r²SCAN predicts that the (001) surface of Ba2TbNbO6 (I4/m) (ending in TbNbO4 over O, from the bulk band edges) (remark: 4f levels left out) has an electron affinity of 2.0 eV.
r²SCAN with HSE06 band edges predicts that the yttrium vacancy in ScY3O6 (Cmc2_1) (site 8b, x/a = 0.2, y/b = 0.39, z/c = 0.05) has an E(-/3-) - E_VBM of 1.90 eV and an E_CBM - E(-/3-) of 3.50 eV.
r²SCAN predicts that RuSc3C4 (20-1) (C2/m) (top layer Sc, then 2 C, Sc and Ru and, on the other side, top layer 2 C, then Sc and Ru) has a surface energy averaged over both terminations of 2.35 J/m2 and a mean tensile surface stress τ (in-plane average) of 0.4 N/m.
HSE predicts that the selenium vacancy in Ga2Ag2Se3S (C2) (4c (0.24, 0.24, 0.27)) has an E(2+/0) - E_VBM of 0.73 eV, an E_CBM - E(2+/0) of 0.92 eV, an E(0/-) - E_VBM of 1.35 eV and an E_CBM - E(0/-) of 0.29 eV.
r²SCAN+rVV10 gives lead diselenide (110) (C2/m) (top layer Se, then Pb) a mean in-plane tensile surface stress of 0.3 N/m.
r²SCAN predicts that CdCu2GeSe2S2 (101) (C2) (top layer CuS, then CdGeSe2) has a surface formation energy of 0.5 J/m2.
r²SCAN+rVV10 with HSE06 band edges gives bromine replacing selenium in SrTeSe2 (Pm) (Wyckoff 2c, x = 0.51, y = 0.25, z = 0.14, in the chemical potential limit that most favors the defect) a defect formation energy at the valence band maximum (q = +1) of 0.17 eV and a defect formation energy at the valence band maximum (q = 0) of 1.10 eV.
r²SCAN+rVV10 predicts that the random-alloy phase of W0.949Te0.051S2 (R3m) (remark: The semilocal gap was 0.05 eV narrower at other k-points than at the end members' valleys, so the gap is too wide by about that) has a V/N of 18 Å³/atom.
r²SCAN with HSE06 band edges predicts that lithium replacing zinc in ilmenite zinc metastannate (remark: further charges may be stable) has a PL FWHM (300 K, electron capture, initial charge 0) of 0.62 eV.
r²SCAN+U gives the (010) surface of KNiPO4·H2O (Pmn21) (ending in K over O, from the bulk band edges) an E_vac − E_VBM of 4.7 eV.
r²SCAN with HSE06 band edges predicts that interstitial Cl in Sr2(CN2)Cl2 (C2/m) (in the growth that favours it most) (remark: further charges may be stable) has a formation energy for EF in the middle of the band gap of 1.88 eV.
r²SCAN with HSE06 band edges gives interstitial P in Sr3Ga2P4 (C2/c) (in the growth that favours it most) a defect formation energy at the valence band maximum (q = +1) of 0.79 eV, a defect formation energy at the valence band maximum (q = 0) of 1.28 eV and a defect formation energy at the valence band maximum (q = -1) of 2.03 eV.